First-principles data

According to HSE06, monoclinic AuAg4Sn [C2/m, #12] has an elastic Debye temperature of 206.3 K.
At the PBEsol level, GaAl2As3 [Immm] shows an elastic Debye temperature of 286.1 K.
According to PET-OMAD-S (machine-learned potential), orthorhombic In2GaNAs2 [Imm2, #44] has an elastic Debye temperature of 276.9 K.
At the r2SCAN level, hexagonal AgCu2Ga [P-6m2, #187] shows an elastic Debye temperature of 306.3 K.
According to PET-OMAD-S (machine-learned potential), GaB3P2Sb2 [Cmm2] has an elastic Debye temperature of 458.8 K.
According to PBEsol, rhombohedral SrPbCl4 [R-3m, #166] (SL with (m, n) = (1, 1)) has an elastic Debye temperature of 196.6 K.
According to PBEsol, rhombohedral Sc2In2YN5 [R-3m, #166] has an elastic Debye temperature of 612.2 K.
According to PBEsol, La2IrAg [P4/mmm] has an elastic Debye temperature of 178.1 K.
According to MACE-MPA-0 (machine-learned potential), monoclinic CoCu2Al3 [C2/m, #12] has an elastic Debye temperature of 430.7 K.
According to LDA, tetragonal LGSe [I-42d, #122] has an elastic Debye temperature of 238.4 K.
At the PET-MAD-S 1.6 (machine-learned potential) level, orthorhombic In3Ga2AsP4 [Imm2, #44] shows an elastic Debye temperature of 320.3 K.
At the GAM level, tetragonal Ca3BiBrCl2 [P4/mmm, #123] shows an elastic Debye temperature of 234.1 K.
According to r2SCAN, WC-type molybdenum monocarbide has an elastic Debye temperature of 816.3 K. In experiments on MoC (phase not stated), the Debye temperature is 620 K.
According to SevenNet-0 (machine-learned potential), orthorhombic Hf2TiV3In2C2 [Fmmm, #69] has an elastic Debye temperature of 348.2 K.
According to PBEsol, orthorhombic W2V3 [Fmmm, #69] has an elastic Debye temperature of 373.1 K.
At the PET-MAD-S 1.6 (machine-learned potential) level, rhombohedral YAgSSe [R-3m, #166] shows an elastic Debye temperature of 190.5 K.